PET-MAD-S 1.6+D3(BJ) (machine-learned potential) gives 6H-SiC (P6_3mc) (initial space group P63mc) an energy relative to the P3m1 structure of -1.33 meV/atom.